Computed values

- silicon, native silicon interstitial, net spin 1 μB at charge +1 and 0 μB at charge 0, in a metastable form at charge +1: DD-r²SCAN (remark: one charge is never the lowest (negative U)) generalised configuration coordinate offset ΔQ between the +1 and 0 charge states 5.58 amu^½ Å, largest atomic displacement between the +1 and 0 charge states 0.86 Å
- alpha-alumina (space group R-3c), substitutional hafnium on the aluminum site next to hydrogen at an interstitial site, net spin 0 μB at charge +2 and 1 μB at charge +1, in a metastable form at charge +1: DFT-r2SCAN (remark: one charge is never the lowest (negative U); the pair isn't bound at some charges) generalised configuration coordinate offset ΔQ between the +2 and +1 charge states 1.27 amu^½ Å, largest atomic displacement between the +2 and +1 charge states 0.11 Å
- hafnium oxide (space group Pca2_1), substitutional silicon on the hafnium site, net spin 1 μB at charge -1 and 0 μB at charge -2: DD-r²SCAN generalised configuration coordinate offset ΔQ between the -1 and -2 charge states 2.53 amu^½ Å, largest atomic displacement between the -1 and -2 charge states 0.17 Å
- HZO (space group Pc), substitutional yttrium on the zirconium site next to a vacant oxygen site, on the O site with 1 Hf + 2 Zr neighbours at a mean 2.11 Å, net spin 0 μB at charge +1 and 1 μB at charge 0: HISS generalised configuration coordinate offset ΔQ between the +1 and 0 charge states 3.10 amu^½ Å, largest atomic displacement between the +1 and 0 charge states 0.24 Å